Computed values

Crystal & System & Functional & Remark & Maxwell-averaged electron ionisation rate coefficient ⟨σv⟩ at T$_e$ = 2 eV [m³/s] & Maxwell-averaged electron ionisation rate coefficient ⟨σv⟩ at T$_e$ = 3 eV [m³/s] & Maxwell-averaged electron ionisation rate coefficient ⟨σv⟩ at T$_e$ = 5 eV [m³/s] & Maxwell-averaged electron ionisation rate coefficient ⟨σv⟩ at T$_e$ = 10 eV [m³/s] \\
\hline
gaseous TiI2 & name: titanium diiodide & binary-encounter-Bethe (BEB) theory on G0W0 levels//ωB97X-D3(BJ) & not checked against measurements & 9.2e-16 & 6.4e-15 & 3.5e-14 & 1.4e-13 \\